Simulation summary

crystal & symmetry & system & theory & remark & result & measured \\
\hline
Sr2Rh4BiSb3 & C222 & neutral Rh vacancy (site 2 of 3), 30-atom cell & r²SCAN+SOC & - & average DOS within approximately ±0.4 eV of the Fermi level 0.629 states/eV per atom & - \\
SrMg2Pd & Cmcm, #63 & H(i)^{0} center, 32-atom simulation cell, with respect to the elemental phases & BEEF-vdW & doubtful: it includes the strain energy of another functional's geometry & formation energy E_f -0.27 eV & - \\
ZnSe (11-20) & R3m, #160 & 4.0 Å thick & PBEsol & - & ionization energy 5.92 eV & ZnSe (F-43m): ionisation energy = 6.76 eV \\
ordered Sr2Zn0.5Cd0.5Ge2OS6 & P-4, #81 & - & SevenNet-0 (machine-learned potential) & - & bulk elastic modulus 39 GPa & - \\
CsBiNb2O7 & Pmc21 & S substituting for O (site 4 of 4), 3.57% S & PBEsol0 & - & calculated largest E_g near the Fermi energy 3.808 eV; calculated electronic gap between occupied and empty levels 3.808 eV & - \\
L10 FePt & P4/mmm, #123 & Zn(Fe) center, 25% Zn substitution & rSCAN & - & average DOS within approximately ±0.4 eV of the Fermi level 0.605 states/eV per atom; spin polarisation near the Fermi level -59.71 %; M_tot per cell 11.07 μB; largest atomic spin magnetic moment 3.311 μB & - \\
Ru2CoNi2Al5 (110) & P4mm, #99 & 4.2 Å thick & PBEsol & - & surface energy 2.34 J m-2 & - \\
EuHgPb (10-10) & P63mc, #186 & 12.9 Å thick & PBEsol & doubtful: the average over energy may be far from the value at the Fermi level itself, and can even change the other way & average DOS within approximately ±0.2 eV of the Fermi level 1.518 states/eV per atom; spin polarisation near the Fermi level 81.36 % & - \\
Sr2Cu & C2/m & neutral Cu vacancy, 36-atom cell & r2SCAN & - & average outward breathing displacement of the defect's nearest neighbours 0.212 Å; largest displacement of a host atom 0.241 Å & - \\
MnPt7Si2 & I4/mmm, #139 & - & HSE06 & not the ground state & average DOS within approximately ±0.2 eV of the Fermi level 0.324 states/eV per atom; spin polarisation near the Fermi level -15.31 %; largest atomic spin magnetic moment 4.439 μB & - \\
FrZnAs & P-6m2, #187 & - & HSE06 & - & calculated minimum direct band gap 0.681 eV & - \\
Sr2NiWO6 & I4/m & Fe substituting for Ni, 1 in 4 & r2SCAN & - & energy of substitution 0.73 eV & - \\